Calculated properties

DFT (PBEsol) gives a LaZnPO(1 0 0) slab in P4/nmm, #129 (12.0 Å thick layer) an ionization energy of 3.89 eV.
hybrid DFT (HSE06) predicts that a (100) slab of indium phosphide (about 14 Å thick, with nitrogen in place of the outermost phosphorus) has an ionization energy of 5.23 eV.
HSE12 predicts that a silver fluoride(101̄0) slab in P6₃/mmc, #194 (10.6 Å thick layer) has an ionization energy of 6.51 eV.
r²SCAN+D3(BJ)-ATM gives a SrBeSbH(112̄0) slab in P3m1, #156 (4.2 Å thick layer) an ionization energy of 4.41 eV.
rev-vdW-DF2 gives a two-dimensional (2D) nanosheet of WMoS₃Se (remark: doubtful) an ionization energy of 6.06 eV.
DFT (PBEsol) gives the (11-20) surface of RbMnVCl6 in P312 (6.3 Å film) an ionization energy of 5.47 eV.
HISS gives a Zn₃SSe₂(0 1 0) slab in Cc, #9 (5.9 Å thick layer) an ionization energy of 6.65 eV.
HISS gives a (010) film of RbAg2Cl3 (about 8 Å thick (on the ordered crystal's own axes)) an ionization energy of 6.96 eV.
optB88-vdW gives a two-dimensional (2D) nanosheet of Pt₃TiTeSe₇ in Cm, #8 (2 monolayers) (remark: doubtful) an ionization energy of 5.37 eV.
SCAN predicts that a two-dimensional (2D) nanosheet of Sn₄SSe₇ in Cm, #8 (2 monolayers) (remark: doubtful) has an ionization energy of 6.26 eV.
DFT (LDA) predicts that a two-dimensional (2D) nanosheet of WMoS₂Se₂ (remark: doubtful) has an ionization energy of 6.17 eV.
hybrid DFT (HSE06) predicts that a BeZn₄S₅(112̄0) slab in R3m, #160 (5.6 Å thick layer) has an ionization energy of 6.79 eV.
WC predicts that a sheet of Pt2SSe3 (remark: doubtful) has an ionization energy of 5.90 eV.
revTPSS gives the (100) surface of Sr2MgSb2 in Cmc21 (9.5 Å film) an ionization energy of 3.67 eV.
BLYP gives a hexagonal beryllium nitride(101̄0) slab (4.9 Å thick layer) an ionization energy of 4.80 eV.
DFT (r2SCAN) gives a lithium metasilicate(1 1 0) slab in Cmc2₁, #36 (14.0 Å thick layer) an ionization energy of 6.05 eV.
DFT (r2SCAN) predicts that a neutral F vacancy (site 2 of 6) in a sheet of MnAs₂F₁₂ (periodic cell with 45 atoms) (remark: doubtful) has an ionization energy of 8.25 eV.
DFT (r2SCAN) gives a K₃LaBr₆(112̄0) slab in R3̄, #148 (16.5 Å thick layer) an ionization energy of 6.44 eV.
DFT (r2SCAN) gives a CuBSe₂(0 1 0) slab in Pna2₁, #33 (7.3 Å thick layer) an ionization energy of 5.16 eV.
r²SCAN+D4 gives the (110) surface of MgCd4O5 in I4/mmm (9.3 Å film) an ionization energy of 4.75 eV.
DFT (PBEsol) gives a CaCuAs(112̄0) slab in P6̄m2, #187 (4.1 Å thick layer) an ionization energy of 3.40 eV.
HLE17 predicts that the (11-20) surface of Mg2PbS3 in P-3m1 (7.6 Å film) has an ionization energy of 6.19 eV.
DFT (PBEsol) predicts that a two-dimensional (2D) nanosheet of W₂Mo₃S₂Se₈ has an ionization energy of 5.36 eV.
PBEsol+U gives a nickel metavanadate(0 1 0) slab in Amm2, #38 (5.3 Å thick layer) an ionization energy of 7.68 eV.